Simulation summary

Task: estimate the LDA result for Mg on the Ag site (Mg<sub>Ag</sub>) (next to 8 Ag, 2 Au and 2 Sn) in Ag9 Au1 In1 Sn1 (Pm) (substituted fraction x = 1/18).
Answer: density of states within about 0.4 eV of the Fermi level 0.285 states/eV per atom

Q: What does MACE-MPA-0 (machine-learned potential) give for the neutral vacancy (Va<sub>C</sub>) in cubic diamond (carbon) (vs. pure elements, 54 atoms/cell)?
A: The formation energy is 4.51 eV.
In experiments on C (graphite, P63/mmc), the vacancy formation energy is 7 eV (experimental estimate).

Q: What does GGA-PBEsol give for the (010) surface of Zn4S3Se (Cm) (3.8 Å film)?
A: The mean distance to the nearest neighbour is 2.255 Å, the distance between the film's outermost nuclei is 2.670 Å and the shortest distance between two atoms is 2.237 Å.

Q: What does GGA-PBEsol give for the Be2 Ge1 Li1 Pb1 (100) surface (P4/nmm) (5.9 Å thick layer) (remark: doubtful)?
A: The density of states within about 0.2 eV of the Fermi level is 0.322 states/eV per atom.

Task: estimate the GGA-PBEsol result for Al on the Hf site (Al<sub>Hf</sub>) (site 1 of 2) in Hf3 O8 Sn1 (Immm) (substituted fraction x = 1/6) (remark: doubtful: the moment doesn't fit the electron count, so bands are partly filled on this k-mesh).
Answer: net spin moment of the cell 0.646 μB and largest spin moment on one atom 0.092 μB

Task: estimate the GGA-PBEsol result for a (001) film of CeTe (about 12 Å thick, with S for the outermost Te).
Answer: mean distance to the nearest neighbour 2.924 Å, height between the outermost atoms 9.229 Å and distance from a replaced site to the nearest atom of the rest of the film 2.828 Å

Q: What does GGA-PBEsol give for the Co2 Fe1 (001) surface (Cmcm) (10.2 Å thick layer)?
A: The net magnetic moment is 1.91 μB per atom.

Q: What does GGA-PBEsol give for Sb substituting for Mg in MgCdTe2 (R3m) (under -2% of biaxial strain in the (0001) plane ({111} on the underlying cubic axes), 1 in 7)?
A: The lattice constant a is 4.487 Å, the lattice constant c is 23.20 Å, the mean distance from the doped site to its 4 nearest neighbours is 2.990 Å and the change in volume per atom is 2.054 %.